[LDA] cubic elemental sodium (Na) (space group Im-3m, No. 229): density of states within about 0.2 eV of the Fermi energy = 0.439 states/eV per atom, average band velocity magnitude at EF = 10.81 10⁵ m/s, GH = 3.10 GPa, aggregate Young's modulus Y (VRH) = 8.36 GPa, C11 = 10.16 GPa, C12 = 8.61 GPa [measured: shear modulus = 2.53 GPa (bcc, 298 K), Young's modulus = 6.8 GPa (bcc), C11 = 7.32 GPa (single crystal, 298 K), C12 = 6.2 GPa (300 K)]
[LDA] hexagonal AuBaAs (space group P-6m2, No. 187): density of states within about 0.2 eV of the Fermi energy = 0.264 states/eV per atom, average band velocity magnitude at EF = 2.635 10⁵ m/s
[GGA-PBE] tetragonal NiPd (space group I41/amd, No. 141): density of states within about 0.2 eV of the Fermi energy = 1.539 states/eV per atom, average band velocity magnitude at EF = 2.540 10⁵ m/s, spin polarization near EF = -79.29 %, largest local magnetic moment (spin contribution) = 0.776 μB
[GGA-PBE] tetragonal iridium dioxide (IrO2) (space group P42/mnm, No. 136), +2.4% biaxial strain in the (001) plane: density of states within about 0.2 eV of the Fermi energy = 0.534 states/eV per atom, E_strained − E_unstrained = 16.59 meV/atom, average in-plane normal stress (+ tensile, − compressive) = 9.661 GPa
[r²SCAN] Ge2SiC (space group P-4m2), +1.5% biaxial strain in the (001) plane: density of states within about 0.2 eV of the Fermi energy = 0.040 states/eV per atom, E_strained − E_unstrained = 4.785 meV/atom, average in-plane normal stress (+ tensile, − compressive) = 3.099 GPa
[LDA] rock-salt SnAs (space group Fm-3m), +2% uniaxial strain along [001]: density of states within about 0.2 eV of the Fermi energy = 0.316 states/eV per atom, average band velocity magnitude at EF = 14.84 10⁵ m/s
[AM05] B2 AuLu: density of states within about 0.2 eV of the Fermi energy = 0.473 states/eV per atom, average band velocity magnitude at EF = 7.325 10⁵ m/s
[r²SCAN] Pt2Si (space group I4/mmm): density of states within about 0.2 eV of the Fermi energy = 0.234 states/eV per atom, average band velocity magnitude at EF = 11.19 10⁵ m/s
[r²SCAN] cubic platinum (Pt) (space group Fm-3m, No. 225), -3% biaxial strain in the (001) plane: density of states within about 0.2 eV of the Fermi energy = 1.663 states/eV per atom, average band velocity magnitude at EF = 4.382 10⁵ m/s, direction-averaged ωp = 9.052 eV, ħω_p,ab = 9.136 eV, c-axis Drude plasma frequency = 8.880 eV, (ρλ)_avg over directions = 3.661 10⁻¹⁶ Ω m² [measured: unstrained Pt (Fm-3m): plasma energy = 5.1 eV, plasma energy = 6.6 eV (300 K, infrared Drude fit); unstrained Pt (fcc, Fm-3m): plasma energy = 5.15 eV (optical)]
[GGA-PBEsol] hexagonal Ta2NbN3 (space group P-62m, No. 189): density of states within about 0.2 eV of the Fermi energy = 0.126 states/eV per atom, direction-averaged ωp = 3.204 eV, ħω_p,ab = 3.202 eV, c-axis Drude plasma frequency = 3.209 eV, (ρλ)_avg over directions = 32.76 10⁻¹⁶ Ω m², ρ0λ within the basal plane = 32.74 10⁻¹⁶ Ω m²
[GGA-PBEsol] tetragonal cobalt monoaluminide (CoAl) (space group P4/mmm, No. 123), on the lattice of TiAl: density of states within about 0.2 eV of the Fermi energy = 1.528 states/eV per atom, average band velocity magnitude at EF = 2.323 10⁵ m/s, spin polarization near EF = -70.66 %, largest local magnetic moment (spin contribution) = 0.795 μB, direction-averaged ωp = 4.861 eV, ħω_p,ab = 4.208 eV
[rev-vdW-DF2] InGaSbP3 (space group P3m1), on the lattice of InGaAlP3: density of states within about 0.2 eV of the Fermi energy = 0.520 states/eV per atom